First-principles data

alpha-Al<sub>2</sub>O<sub>3</sub>, substitutional La on the Al site (LaAl), charge +1, spin 1/2, about C1 symmetry, nucleus: Al with 6 O at 1.78 to 2.22 Å, 2.22 Å from the atom with the most spin / DD-PBE0 on HSE06 geometries / ²⁷Al C<sub>Q</sub>: -7.98 MHz / Voronoi spin population of the atom: -0.008 electrons
2H-AlN, vacancy–H defect pair (Vac<sub>N</sub>–H<sub>i</sub>), charge +1, spin 1/2, about C1 symmetry, nucleus: Al with 3 N at 1.85 to 1.89 Å, 3.17 Å from the atom with the most spin / PBEsol on HSE06 geometries (remark: this charge is never the stable one) / ²⁷Al C<sub>Q</sub>: 15.0 MHz / Voronoi spin population of the atom: 0.207 electrons